First-principles data

SiF(CH3)3_ads on molybdenum (110)
functional: detailed balance with unit sticking on r2SCAN+rVV10//rev-vdW-DF2
remark: the same calculation in rev-vdW-DF2 missed its lab check on binding energies
log10(k_des/s⁻¹) at 200 °C: 9.0
log10(k_des/s⁻¹) at 300 °C: 10.1
log10(k_des/s⁻¹) at 400 °C: 10.8